First-principles data

RPBE predicts that Ca1 P2 Pd2 [I4/mmm] (remark: not checked against measurements) has a product of bulk resistivity and electron mean free path for current along a, with constant mean free path of 16.8 ×10⁻¹⁶ Ω m², a ρ₀λ product along c (constant mean free path approximation) of 9.72 ×10⁻¹⁶ Ω m² and a ρλ averaged over directions at constant λ of 13.5 ×10⁻¹⁶ Ω m².